zirconium monogermanide [P6₃/mmc], NiAs-type before relaxation
functional: PBEsol
bulk modulus B_0: 113 GPa

MgSn₂Sb₂ [R3̄m], lattice parameters set to MgSn₂As₂ values
functional: r2SCAN
bulk modulus B_0: 93 GPa

MgHfPd₂ [Fm3̄m]
functional: BLYP
bulk modulus B_0: 121 GPa

CsRbPdGe₂ [P6̄m2]
functional: PBEsol
bulk modulus B_0: 18 GPa

Ca₂Au₃P [R3̄m]
functional: PET-OMat-S (machine-learned potential)
bulk modulus B_0: 81 GPa

Au₂InSn₄ [R3̄m]
functional: HSE06
bulk modulus B_0: 62 GPa

Hf2ZrNi4As4 [I-42m]
functional: MACE-MPA-0 (machine-learned potential)
bulk modulus B_0: 132 GPa

Hf4MoS8Te2 [P3m1]
functional: rVV10
bulk modulus B_0: 37 GPa

CoPd₃ [P6₃/mmc]
functional: PET-OMat-S (machine-learned potential)
bulk modulus B_0: 162 GPa

Ba₂Au₃Pb₄As [P4̄m2]
functional: HSE06
bulk modulus B_0: 48 GPa

TaCr₂ [Fd3̄m]
functional: HSE06
bulk modulus B_0: 276 GPa

rubidium hydrogen selenide [P2₁/m]
functional: HSE06
bulk modulus B_0: 11 GPa